With PBEsol+DMFT, we obtain for a Co-for-Ni substitution (site 4 of 5) in WNi12Zn3 (P4/mmm) (dopant: Co, 4.17%) a largest lasting moment of a d shell in the paramagnet of 0.260 μB and a largest instantaneous moment of a d shell of 1.456 μB.
With DFT-LDA, we obtain for 15R-ZnS(11-20) (t_film = 7.6 Å) an electron affinity of 3.69 eV. Experimentally, ZnS (zincblende, F-43m) has an electron affinity of 3.9 eV.
With DFT (r2SCAN), we obtain for a neutral Hf-on-Zr antisite defect in ordered Hf0.75Zr0.25Sb0.5As0.5 (P3m1) (32-atom supercell, referenced to the pure elements) a defect formation energy of 0.47 eV.
Calculations on Sr2PdO4 (Pbam) with r2SCAN+D3(BJ)-ATM yield a volume of 14.1 Å³/atom.
With SCAN, we obtain for MgY2S3 (P-3m1) (remark: doubtful) a density of states within about 0.4 eV of the Fermi level of 0.236 states/eV per atom.
With TM, we obtain for In substituting for Mg in MgHf2Zr (P4mm) (1 in 9) a density of states within about 0.4 eV of the Fermi level of 0.922 states/eV per atom.
Calculations on Ba3Pd4Zn4 (I-43m) with MACE-MPA-0 (machine-learned potential) yield a shear modulus (Hill average) of 17.48 GPa, a Young's modulus (Hill average) of 46.67 GPa, an elastic constant C11 of 74.41 GPa, an elastic constant C12 of 33.41 GPa, an elastic constant C44 of 15.71 GPa and a Poisson's ratio (Hill average) of 0.335.
Calculations on a Bi-for-S substitution in V2CS2 (R-3m) (on 1 of 14 sublattice sites) with r2SCAN+rVV10 yield a density of states within about 0.4 eV of the Fermi level of 0.387 states/eV per atom.
Calculations on Ge6TeSe5(010) (Cm) (t_film = 5.9 Å) with rev-vdW-DF2 yield a calculated band gap of 0.98 eV.
Calculations on a neutral Cd-on-Yb antisite in YbCu4Cd (F-43m) (24-atom cell, from the pure elements) with PET-OMat-S (machine-learned potential) yield a defect formation energy of 1.79 eV.
With hybrid DFT (HSE06), we obtain for YTe2(100) (P4/nmm) (t_film = 19.7 Å) (remark: doubtful: it includes the strain energy of another functional's geometry) a surface energy of 0.39 J/m2.
Calculations on Ti3Mo2(0001) (R-3m) (t_film = 13.7 Å) with HSE12s yield a calculated band gap of 0.00 eV.
With HISS, we obtain for a Cu-for-Ni substitution in RuCoNi2Si8 (Fmmm) (on 1 of 4 sublattice sites) a density of states within about 0.4 eV of the Fermi level of 0.178 states/eV per atom.
Calculations on La4Bi2AsN2(010) (C2/m) (t_film = 8.3 Å) with hybrid DFT (HSE06) yield an electron affinity of 2.65 eV.
Calculations on a slab model of the (110) surface of WCu4Al3 (~8 Å thick, outermost Al replaced by Ta) with rev-vdW-DF2 yield a work function of 4.47 eV.
With DFT (r2SCAN), we obtain for ordered Hg0.2Zn0.8S0.2Te0.8 (Imm2) a calculated smallest direct gap of 1.058 eV.
Calculations on CsEuS2 (R-3m) with DFT (r2SCAN) yield a density of states within about 0.2 eV of the Fermi level of 0.563 states/eV per atom, a mean Fermi velocity of 1.396 10⁵ m/s, a spin polarisation near the Fermi level of 99.98 % and a largest spin moment on one atom of 6.120 μB.
With vdW-DF3-opt2, we obtain for a slab model of the (010) surface of MgTiAu4 (~9 Å thick ({001} of the parent tetragonal lattice), outermost Au replaced by Hg) a work function of 4.70 eV.
With HSE06+D3(BJ), we obtain for NbMo2SSe5 (Cm) (remark: doubtful: it includes the strain energy of another functional's geometry) an energy of formation of -0.85 eV/atom.
Calculations on Ca6SeS5 (C2/m) with DFT (PBEsol) yield a bulk modulus of 60 GPa.
With hybrid DFT (HSE06), we obtain for BaMgAsH (P4/nmm) a calculated smallest direct gap of 2.128 eV.
With DFT-LDA, we obtain for the neutral vanadium vacancy in alpha-Li7VN4 (48-atom supercell) a net spin moment of the cell of 5 μB and a largest spin moment on one atom of 0.838 μB.
Calculations on Sc6NiGa5(010) (Cmmm) (t_film = 20.8 Å) with hybrid DFT (HSE06) yield a density of states within about 0.2 eV of the Fermi level of 0.435 states/eV per atom.
With PET-OMat-S (machine-learned potential), we obtain for CdPbAsP(010) (Cc) (t_film = 8.6 Å) a surface energy of 0.41 J/m2.